We ran HSE on a neutral Zr vacancy in rhombohedral Zr6Ti12O (space group No. 166) (38-atom cell) and found that its average DOS within approximately ±0.4 eV of the Fermi level is 0.702 states/eV per atom. When a neutral Ga interstitial in Zr2Cu2Ga3 (space group P21/m) (28-atom cell) is calculated with GGA-PBEsol (remark: doubtful: the average over energy may be far from the value at the Fermi level itself, and can even change the other way), the average DOS within approximately ±0.4 eV of the Fermi level is 0.306 states/eV per atom. When Mg at the Bi position (5-fold site) in tetragonal uranium dibismuthide (space group No. 129) (6.25% Mg) is calculated with DFT-LDA (remark: not the ground state), the average DOS within approximately ±0.4 eV of the Fermi level is 2.508 states/eV per atom, the spin polarization near the Fermi level is 77.96 %, the M_tot per cell is 17.01 μB and the maximum local spin moment is 2.067 μB. When Ga substituting for Ge (3-fold site) in La2Pt2Ge3 (space group P21/m) (1 in 12) is calculated with GGA-PBEsol, the average DOS within approximately ±0.4 eV of the Fermi level is 0.436 states/eV per atom. We ran HSE on a neutral C vacancy (site 2 of 2) in monoclinic HfNb2Ti3C6 (space group No. 12) (36-atom cell) and found that its average DOS within approximately ±0.4 eV of the Fermi level is 0.201 states/eV per atom. When A15 V3Ge (space group No. 223) is calculated with GGA-PBEsol, the average DOS within approximately ±0.4 eV of the Fermi level is 1.276 states/eV per atom. We ran r²SCAN on Ni at the Co position in orthorhombic LaCoPdSb2 (space group No. 67) (1 in 6) and found that its average DOS within approximately ±0.4 eV of the Fermi level is 0.465 states/eV per atom. When Bi substituting for Ge (site 2 of 3) in IrGe4 (space group P3121) (1 in 24) is calculated with r2SCAN+rVV10, the average DOS within approximately ±0.4 eV of the Fermi level is 0.190 states/eV per atom. When the neutral Sr self-interstitial in orthorhombic Sr3Pd4Sb4 (space group No. 71) (33-atom cell) is calculated with HSE, the average DOS within approximately ±0.4 eV of the Fermi level is 0.353 states/eV per atom. We ran GGA-PBEsol on neutral As on the Bi site in orthorhombic SrBiAs (space group No. 63) (30-atom cell) and found that its average DOS within approximately ±0.4 eV of the Fermi level is 0.376 states/eV per atom. We ran HSE on orthorhombic Y4IrSi7 (space group No. 63) (far pair) (remark: doubtful) and found that its average DOS within approximately ±0.4 eV of the Fermi level is 0.281 states/eV per atom. We ran HSE on Cd substituting for Mg in MgLa2Ir3Ge4 (space group P-4m2) (1 in 4) and found that its average DOS within approximately ±0.4 eV of the Fermi level is 0.448 states/eV per atom.